Pb2SnSeTe2 (P-3m1) | PET-OMat-S (machine-learned potential) | cell volume per atom: 32.8 Å³ per atom
Ni3Cd3Te4 (Pm), -2.4% biaxial strain in the (010) plane, other dimensions held | GGA-PBE | computed band gap: 0.00 eV
ScInN2 (R-3m), under biaxial strain of +2% in the (0001) plane | MACE-MPA-0 (machine-learned potential) (remark: without LO-TO splitting) | ω_max(Γ): 534 1/cm
rock salt tantalum(IV) carbide | DFT-LDA | bulk elastic modulus: 360 GPa; vs expt.: bulk modulus = 330 GPa (298 K, isothermal)
sodium magnesium trifluoride (Pm-3m) | HSE06@PBE | computed direct gap Eg,dir: 8.680 eV
RuGe2 (Cmce) | MACE-MPA-0 (machine-learned potential) | formation energy: -0.14 eV atom⁻¹
Ti2ZrCN2 (P3m1), -1% uniaxial strain along [1-100] | PET-OMat-S (machine-learned potential) | elastic strain energy: 1.232 meV per atom | tension-positive uniaxial stress: -3.734 GPa
SrCaRu2O6 (I-42m), at 4 GPa | GGA-PBEsol | lattice parameter along the a axis: 5.380 Å | c: 7.830 Å | mass per unit volume: 6.241 g/cm3 | mean nearest-neighbour distance: 2.053 Å | minimum first-shell distance around O: 1.957 Å | first-shell O bond distance (max.): 1.961 Å
Sn2CrMoTe6, 2D form, keeping the Ge2CrMoTe6 lattice | GGA-PBE | density of states N(E) averaged over approximately EF ± 0.2 eV: 0.312 states/eV per atom | spin polarisation near the Fermi level: -2.97 % | largest local magnetic moment (spin contribution): 2.859 Bohr magnetons
HfNb2TiC4 (C2/m), under biaxial strain of -1% in the (100) plane | GGA-PBEsol | density of states N(E) averaged over approximately EF ± 0.2 eV: 0.319 states/eV per atom | elastic strain energy: 4.261 meV per atom | average in-plane stress (σxx + σyy)/2 (tensile > 0): -6.072 GPa
Hf3ZrO8 (P1), P1 ordering, 41% unlike pairs | HSE06@PBE | computed band gap: 5.77 eV
Nb3NiZn (I4mm), uniaxial strain ∥ [100]: -1.6% | GGA-PBE | c: 14.80 Å | mass per unit volume: 8.407 g/cm3 | mean nearest-neighbour distance: 2.717 Å | minimum first-shell distance around Ni: 2.649 Å | first-shell Ni bond distance (max.): 3.318 Å | strain averaged over the two transverse directions: 0.608 %
LiLa2ZnIn2 (P-6m2) | MACE-MPA-0 (machine-learned potential) | cell volume per atom: 26.3 Å³ per atom
Hf2TiNbN4 (R3m), under biaxial strain of -2% in the (0001) plane | PET-OMAD-S (machine-learned potential) | elastic strain energy: 10.12 meV per atom | average in-plane stress (σxx + σyy)/2 (tensile > 0): -7.740 GPa
Sn3SSe5, 2D form, under an in-plane biaxial strain of +1% | revPBE (remark: doubtful) | conduction-band effective mass: 0.36 mₑ
SrMnIn2 (I4/mmm) | GGA-PBE (remark: not the ground state) | magnetic moment: 0.95 μ_B/atom